First-principles data

V4CP2N in P-3m1, O substituting for N, 1 in 4 by PBEsol => density of electronic states g(E) within roughly 0.4 eV on either side of the Fermi level 0.641 states/eV per atom
As1 Au1 Pd1 Sb1 Sr1 in No. 129 by HSEsol => density of electronic states g(E) within roughly 0.4 eV on either side of the Fermi level 0.324 states/eV per atom
Al2 Pd1 in No. 225, substitutional In impurity at the Al site, 1 in 32 by r²SCAN (remark: doubtful) => density of electronic states g(E) within roughly 0.4 eV on either side of the Fermi level 0.328 states/eV per atom
filled skutterudite EuFe<sub>4</sub>Sb<sub>12</sub> by r²SCAN (remark: not the ground state) => density of electronic states g(E) within roughly 0.4 eV on either side of the Fermi level 0.782 states/eV per atom, spin polarisation in the vicinity of the Fermi level 2.63 %, largest atomic spin magnetic moment 6.821 μ_B
Ba1 Bi4 Cl2 O6 in No. 139, neutral vacancy on the O sublattice (next to 2 Bi), 26-atom cell by HSE03 => density of electronic states g(E) within roughly 0.4 eV on either side of the Fermi level 0.087 states/eV per atom
Ba1 Pd6 Si4 in No. 187, neutral vacancy on the Si sublattice (8-fold site), 33-atom cell by PBEsol => density of electronic states g(E) within roughly 0.4 eV on either side of the Fermi level 0.413 states/eV per atom
C2 Hf3 S2 Ti1 in No. 156, substitutional B impurity at the C site (next to 3 Hf and 3 Ti), 1 in 8 by r2SCAN+SOC => density of electronic states g(E) within roughly 0.4 eV on either side of the Fermi level 0.222 states/eV per atom
Al3 Nb1 Ru6 Ti2 in No. 164, substitutional Ta impurity at the Nb site, 1 in 4 by BEEF-vdW => density of electronic states g(E) within roughly 0.4 eV on either side of the Fermi level 0.722 states/eV per atom
Ag3 Al4 Ba2 Zn1 in No. 115, neutral Ag-on-Al antisite defect (site 1 of 3), 40-atom cell by r²SCAN => density of electronic states g(E) within roughly 0.4 eV on either side of the Fermi level 0.564 states/eV per atom
Ni7 Pd5 in No. 65 by HSE06 => density of electronic states g(E) within roughly 0.4 eV on either side of the Fermi level 0.338 states/eV per atom, spin polarisation in the vicinity of the Fermi level -28.68 %, largest atomic spin magnetic moment 1.292 μ_B
Ga1 Mn1 in No. 166, substitutional Re impurity at the Mn site (site 1 of 3), 1 in 13 by r2SCAN+rVV10 (remark: doubtful) => density of electronic states g(E) within roughly 0.4 eV on either side of the Fermi level 0.613 states/eV per atom, spin polarisation in the vicinity of the Fermi level -30.80 %, total spin moment m<sub>s</sub> of the cell 36.74 μ_B, largest atomic spin magnetic moment 3.389 μ_B
Sc2ZrIr9 in P4/mmm, neutral Ir vacancy (site 3 of 4), 24-atom cell by HSEsol => density of electronic states g(E) within roughly 0.4 eV on either side of the Fermi level 0.654 states/eV per atom